tetragonal GaNiPt2 in P4/mmm, substitutional copper on the platinum site, substitution level 1/16; r2SCAN; lattice constant a 3.879 Å; lattice constant c 3.613 Å; mean distance from the doped site to its 12 nearest neighbours 2.647 Å; change in volume per atom -0.713 %
monoclinic Ga8Se5Te3 in Pm, substitutional chlorine on the tellurium site (site 1 of 3), substitution level 1/6; r²SCAN+D3(BJ) (remark: doubtful); computed widest gap near the Fermi level 0.625 eV
Pb2SnSSe2 in I4/mmm; HSE06; lattice constant a 6.078 Å; lattice constant b 6.079 Å; lattice constant c 18.13 Å; density 7.171 g/cm³; mean distance to the nearest neighbour 2.959 Å; mean distance from Se to its 6 nearest neighbours 3.047 Å
orthorhombic Ir2Ni(001) surface in Pnma, d_slab = 15.8 Å; r2SCAN; work function 5.09 eV
AgIr2Mg3, slab cut parallel to the (110) plane, around 11 Å in thickness, indices relative to the ordered structure's axes, outermost Ag exchanged for Au; PBEsol; work function 4.42 eV
MgSn5Te6 in C2/m, (010) surface, 6.6 Å film; r2SCAN (remark: doubtful); work function 4.51 eV
monoclinic Bi2CaO4 in C2/m, substitutional zirconium on the bismuth site, substitution level 1/8; HSE06; computed widest gap near the Fermi level 2.392 eV; computed gap between filled and empty levels 0.000 eV
hexagonal CoSiTi in P-62m, substitutional hafnium on the titanium site, substitution level 1/9; r2SCAN; substitution energy 0.11 eV